tetragonal ZrHf2CuN in P4/mmm by hybrid DFT (HSE06) -> elastic constant C33 338.3 GPa, elastic constant C44 86.43 GPa, Poisson's ratio (Hill average) 0.237, longitudinal speed of sound in a polycrystal 5.391 km/s, transverse speed of sound in a polycrystal 3.166 km/s, elastic Debye temperature 408.4 K
trigonal BaCaZn2Al2 in P-3m1 by hybrid DFT (HSE06) -> elastic constant C33 74.33 GPa, elastic constant C44 23.44 GPa, Poisson's ratio (Hill average) 0.194, longitudinal speed of sound in a polycrystal 4.640 km/s, transverse speed of sound in a polycrystal 2.859 km/s, elastic Debye temperature 318.6 K
trigonal AgCaScF6 in P3 by DFT-PBEsol -> elastic constant C33 159.4 GPa, elastic constant C44 46.08 GPa, Poisson's ratio (Hill average) 0.337, longitudinal speed of sound in a polycrystal 5.604 km/s, transverse speed of sound in a polycrystal 2.778 km/s, elastic Debye temperature 410.6 K
hexagonal CrCo2 in P6_3/mmc by SG4 -> elastic constant C33 557.0 GPa, elastic constant C44 118.2 GPa, Poisson's ratio (Hill average) 0.281, longitudinal speed of sound in a polycrystal 7.131 km/s, transverse speed of sound in a polycrystal 3.933 km/s, elastic Debye temperature 599.3 K